| Compound | System | Method | Remark | Result |
|---|---|---|---|---|
| unsupported (101) nanosheet comprising 8 cationic layers of orthorhombic Pca21-Hf₀.₅Zr₀.₅O₂ | P ∥ c, alternating Hf/Zr planes, 1 H₂O(ads) per face and 1 H⁺ moved (P+ face → P− face) per 37 Å² | r2SCAN+rVV10 | not checked against measurements | ⟨M–O⟩ bond length of 3-coordinated O at the negative polar (P⁻) termination 2.13 angstrom; mean Bader charge on O atoms coordinated to 3 cations on the negatively poled surface -1.32 e; d_avg(OH–cation) for 1-coordinate OH at the negative polar surface 2.02 angstrom; average QTAIM charge of OH with 1 cation neighbor at the surface with negative polarization charge -0.67 e; mean bond distance to the cations for 2-coordinate OH on the negatively polarised face 2.18 angstrom; average Bader charge qB of OH bridging 2 cations on the negatively polarised face -0.70 e |
| unsupported (100) nanosheet comprising 8 cationic layers of t-ZrO₂ (P42/nmc) | indexed in a 3.6 × 3.6 × 5.2 Å basis, double-sided H₂O adsorption, 4 per side per 37 Å² cell | r2SCAN+rVV10 | not checked against measurements | mean bond length of surface oxygen with 3 cation neighbours 2.09 angstrom; avg. Bader charge of surface O (CN = 3) -1.30 e; ⟨M–OH⟩ bond length for surface OH on 1 metal center 2.06 angstrom; average net charge from Bader analysis of surface OH coordinated to 1 metal center -0.68 e; average M–OH bond length for surface OH coordinated to 3 cations 2.32 angstrom; average Bader charge per surface OH group with 3 cation neighbors -0.71 e |
| free-standing (111) slab of cubic (Fm-3m) HfO₂ with 8 cation layers | no adsorbates, symmetry imposed | r2SCAN+rVV10 | not checked against measurements; keeps its phase only while its symmetry is held | mean bond length of surface oxygen with 3 cation neighbours 2.20 angstrom; avg. Bader charge of surface O (CN = 3) -1.35 e; mean bond length of surface oxygen with 4 cation neighbours 2.17 angstrom; avg. Bader charge of surface O (CN = 4) -1.35 e |